{"formula": "pristine Ge(100) in the p(2×2) asymmetric-dimer structure", "case": "one impact of a neutral 25 eV Ar atom, normal incidence, impact parameter 1.00 Å to Ge (1.6 Å below the top) and 1.57 Å to another Ge (3.0 Å below the top), slab at 0 K, at the instant of peak force on the projectile", "xc": "PBEsol on r2SCAN geometries", "remark": "not checked against measurements; one trajectory, not a mean", "potential energy (relative to the slab at rest and the projectile far away) [eV]": 10.38}
{"formula": "pristine TiN(100)", "case": "one impact of a neutral 15 eV Ar atom, normal incidence, aimed at a point 0.1 Å from the middle of the widest gap between the top atoms, trajectory passing 1.40 Å and 1.58 Å from two topmost N atoms, slab at 0 K, at peak force on the projectile", "xc": "DFT (r2SCAN)", "remark": "not checked against measurements; one trajectory, not a mean", "potential energy (relative to the slab at rest and the projectile far away) [eV]": 9.40}